Simulation summary

- ZnF2 (bulk) (P42/mnm), etch reaction ZnF2(s) + CO(g) → ZnF2(CO)(g): HSE06-D3(BJ)//r²SCAN+rVV10 (remark: only r2SCAN+rVV10 has a lab check's verdict) overall reaction energy per atom removed 2.34 eV
- copper (Cu) (Fm-3m), free-standing 2.32 nm thick (100) film, 13 monolayers: RPBE on rescaled r²SCAN geometries density of states at the Fermi level 0.309 states/(eV atom)
- the reaction MoCl5(g) + 5/4 N2H4(g) → Mo(s) + 5/4 N2(g) + 5 HCl(g): RPBE//rev-vdW-DF2 (remark: this method missed its lab check, putting depositions too far uphill) electronic reaction energy -0.02 eV, reaction free energy with each gas at 1 bar (200 °C) -3.11 eV, reaction free energy with each gas at 1 bar (300 °C) -3.63 eV, reaction free energy with each gas at 1 bar (400 °C) -4.15 eV
- LuAu2 (I4/mmm): r2SCAN lattice constant a 3.650 Å, lattice constant c 8.907 Å [observed: a = 3.623, c = 8.875 Å (MoSi2 type)]
- a-Si3N4 slab terminated by NH2 (4.3 nm⁻²) and NH (4.3 nm⁻²), reaction [C2H3O2]* + Mo(PhEt)2 → [C2H3O2]Mo(PhEt)* + PhEt (Mo(PhEt)2 = bis(ethylbenzene)molybdenum) at a full inhibitor layer of acetic acid (bound by AcOH + NH2* → C2H3O2* + NH3; 4.3 per nm²), less one molecule per cell,, lateral cell area: 1.16 nm²: r²SCAN+rVV10 (remark: not checked against measurements; from a constrained structure, not a true saddle; its edge-sharing tetrahedra may be unusually reactive; one patch of a glass that a learned potential made; the constraint may raise the top; the slab has a lower form) transition-state energy (relative to the separated reactants) 0.85 eV, activation barrier (from the adsorbed state) 1.92 eV
- clean Ru(0001), reaction Ru(dmpd)2 → C14H21Ru* + H* (by C-H scission; Ru(dmpd)2 = bis(2,4-dimethylpentadienyl)ruthenium) at a full inhibitor layer of (dimethylamino)trimethylsilane (bound by SiMe3(NMe2) → SiC5H14N* + ½ H2; 1.9 per nm²), less one molecule per cell,, 1.57 nm² supercell, gas pressure 10 Pa: transition-state theory on optB88-vdW//r²SCAN+rVV10 (remark: not checked against measurements; the inhibitors move aside, over an unknown barrier; with estimated vibrations) log10 of the net rate per site in s⁻¹, ignoring competing reactions (150 °C) 4.2, log10 of the net rate per site in s⁻¹, ignoring competing reactions (250 °C) 4.1, log10 of the net rate per site in s⁻¹, ignoring competing reactions (350 °C) 4.1
- Gd-substituted wurtzite AlN (33.3% cation-site substitution), zero stress, one Al32Gd16N48 special quasirandom structure (SQS): HSE06 (remark: this method missed its lab check; 4f levels left out) computed band gap (counting any defect levels) 3.69 eV
- dissociative (e,2e) reaction of gas-phase SnHCl2 leading to atomic Cl and rearranged SnHCl⁺: r²SCAN-D4//ωB97X-D3(BJ) (remark: not checked against measurements) thermochemical threshold energy at 0 K 11.25 eV
- wurtzite aluminium nitride, Ti substituting for Al (TiAl), uncharged, spin magnetic moment 1 μB: PBEsol (remark: the force constants are rough; sensitive to a small gap between the defect's levels) on-site force constant of Ti (softest direction) 10.8 eV/Å², on-site force constant of Ti (intermediate direction) 14.4 eV/Å², on-site force constant of Ti (stiffest direction) 26.1 eV/Å²
- a-In-Zn-O (cation ratio In:Zn = 2:1), O atom (bonded to 3 In and 1 Zn; 3.29 Å from the defect) at an O vacancy holding one H (charge -1; as H on metal; the missing O was bonded to 3 In and 1 Zn; nearest metals Zn at 1.8 Å, In at 1.8 Å, In at 2.2 Å, Zn at 2.9 Å and In at 3.2 Å): r2SCAN (remark: not checked against measurements; a learned potential made the glass; it may ionize in a larger cell; metals trap two of the electrons, and in HSE06 such forms are almost never as stable as charge +1; without the cell's charged background, about 0.2 eV higher per unit of positive charge; with the core hole its sign may differ) initial-state O 1s binding-energy shift (relative to its element's mean in the defect-free film) 0.23 eV, initial-state O 1s binding-energy shift (relative to the same atom without the defect) -0.04 eV
- reaction VCl4⁺(g) → VCl3(g) + Cl⁺(g): ωB97M-V//ωB97X-D3(BJ) (remark: not checked against measurements; unsure, as CCSD(T) disagrees) dissociation energy at 0 K 6.31 eV
- bond scission step SiHOCH(CH2N(CH3)2)(CH3)* → SiOCH(CH2N(CH3)2)(CH3)* + H* on the Si termination of NiSi2(111): rev-vdW-DF2 (remark: this method missed its lab check) activation barrier from the adsorbed reactant 0.28 eV
- amorphous InGaZnO4, Zn atom (bonded to 4 O; 3.61 Å from the defect) at an O vacancy holding two H (charge 0; as two H on metals; the missing O was bonded to 1 Ga and 2 Zn; nearest metals Zn at 1.5 Å, Zn at 2.7 Å, Zn at 2.8 Å, Zn at 3.5 Å and Ga at 3.5 Å): LAK on r²SCAN geometries (remark: such values missed their lab check; a learned potential made the glass; the structure isn't a minimum in HSE06; includes a lasting rearrangement of the glass) quadrupole coupling C_Q of ⁶⁷Zn 26.6 MHz
- clean Ge(111)-(2×2) adatom reconstruction, reaction Ge2H6(g) → GeH3* + GeH3* (dissociative adsorption; GeH3 goes to the Ge adatom and GeH3 to the Ge rest atom) at an adatom and the nearest rest atom (bare Ge and bare Ge), 1.66 nm² slab cell: transition-state theory on RPBE//r²SCAN+rVV10 (remark: r2SCAN+rVV10 missed its lab check on barriers) log10 of the rate of crossing the barrier in s⁻¹ (from the gas at 1 Torr, per free site, 300 °C) -8.1, log10 of the rate of crossing the barrier in s⁻¹ (from the gas at 1 Torr, per free site, 400 °C) -6.5, log10 of the rate of crossing the barrier in s⁻¹ (from the gas at 1 Torr, per free site, 500 °C) -5.4
- carbon (C) (Fd-3m), recoiling C atom, one simulation of a primary knock-on atom with 4 bonds to carbon, 0 K cell of 184 atoms, launched with 32.6 eV roughly 3° off [100] and 52° from head-on toward a bonded neighbor, launch line passing 0.2 Å from the carbon atom 3.5 Å ahead: r²SCAN molecular dynamics distance of the struck atom from its site (at 2.46 fs) 0.54 Å, distance of the struck atom from its site (at 3.47 fs) 0.75 Å, distance of the struck atom from its site (at 5.11 fs) 1.04 Å, distance of the struck atom from its site (at 7.64 fs) 1.43 Å, distance of the struck atom from its site (at 10.6 fs) 1.81 Å, distance of the struck atom from its site (at 16.59 fs) 2.26 Å
- B-O bond-breaking reaction in wet etching of borosilicate glass (modeled as a B(OH)2-OSi(OH)3 cluster) by aqueous HF2⁻, 3 added explicit waters, c(etchant) = 1 mol/L, along the associative path: r²SCAN-D4/SMD//B3LYP-D4 (remark: this method missed its lab check; the change with temperature is unreliable; a lower path may exist) log10 of the Eyring rate per bond in s⁻¹ (80 °C, 1 mol/L of etchant) 7.4